At the DFT (PBEsol) level, the point defect Fe_Sr^{0} in cubic SrFeO3 (35-atom supercell) shows a N(E) within ~0.4 eV of E_F of 0.336 states/eV per atom, a spin polarization ratio near the Fermi energy of -45.09 %, a net spin magnetic moment per cell of 27.69 Bohr magnetons and a max. atomic spin moment m_s of 3.651 Bohr magnetons.